First-principles data

According to r²SCAN, NaAg3Zn2Si2Se8 in No. 81 has a signed distance to the hull of all other phases (positive above) of 15 meV per atom.

According to r²SCAN, LaMg2VN4 in No. 152 has a signed distance to the hull of all other phases (positive above) of 14 meV per atom.

At the r²SCAN level, NbCo in Pm-3m shows a signed distance to the hull of all other phases (positive above) of -48 meV per atom and a N(E_F) of 0.37 per eV per atom.

According to r²SCAN, CaB2 in No. 191 has a signed distance to the hull of all other phases (positive above) of 181 meV per atom and a N(E_F) of 0.29 per eV per atom.

According to r²SCAN, IrSi2 in Fm-3m has a signed distance to the hull of all other phases (positive above) of 58 meV per atom and a N(E_F) of 0.31 per eV per atom.

According to r²SCAN, Hf3TiNi2 in Fd-3m has a signed distance to the hull of all other phases (positive above) of 44 meV per atom and a N(E_F) of 0.80 per eV per atom.

According to r2SCAN+U, CuPd4O5 in No. 15 has a signed distance to the hull of all other phases (positive above) of 3 meV per atom.

According to PBE0, LuCdF5 in No. 14 has a signed distance to the hull of all other phases (positive above) of 13 meV per atom.

At the r²SCAN level, Sc3HfSi4O13N in No. 12 shows a signed distance to the hull of all other phases (positive above) of 38 meV per atom.

At the r2SCAN+rVV10 level, LiZr3Co3SnBi2 in No. 156 shows a signed distance to the hull of all other phases (positive above) of 37 meV per atom.

According to GGA-PBEsol, LiSc4B4O2N in No. 164 has a signed distance to the hull of all other phases (positive above) of 43 meV per atom and a N(E_F) of 0.15 per eV per atom.

At the r²SCAN level, HfTiO in No. 65 shows a signed distance to the hull of all other phases (positive above) of 144 meV per atom and a N(E_F) of 0.54 per eV per atom.

At the r²SCAN level, AcCd2 in No. 74 shows a signed distance to the hull of all other phases (positive above) of -44 meV per atom and a N(E_F) of 0.94 per eV per atom.

According to r2SCAN+D4, Y2HPO2 in No. 63 has a signed distance to the hull of all other phases (positive above) of 45 meV per atom.

At the r²SCAN level, Fe2CoP6 in P-1 shows a signed distance to the hull of all other phases (positive above) of 21 meV per atom.

At the r²SCAN level, 2H-BaNiO3 shows a signed distance to the hull of all other phases (positive above) of -106 meV per atom.